Simulation summary

compound; symmetry; theory; remark; result
Si₅Se₇; C2/m; HISS; doubtful: it relaxed to a cell whose proportions differ from the given one's by over 8%; density of states within about 0.4 eV of the Fermi energy 0.129 states/eV per atom
Y6AgAu3In2; I4mm; HSEsol; -; "density of states within about 0.4 eV of the Fermi energy 0.478 states/eV per atom; mixing energy relative to Y₃Ag₂In and Y₃Au₂In in the P4/mmm structure -3.333 meV atom⁻¹"
Sr₂Mg₅Ga₃; Amm2; BEEF-vdW; -; density of states within about 0.4 eV of the Fermi energy 0.544 states/eV per atom
CsKAgF5; Pmmm; LDA; -; "density of states within about 0.4 eV of the Fermi energy 0.402 states/eV per atom; Voigt–Reuss–Hill shear modulus 10.93 GPa; aggregate Young's modulus Y (VRH) 29.28 GPa; maximum zone-centre phonon frequency ω_max of the modelled cell 547.1 1/cm; Voigt-Reuss-Hill Poisson ratio ν_VRH 0.339; longitudinal wave velocity of the polycrystalline aggregate 3.218 km s⁻¹"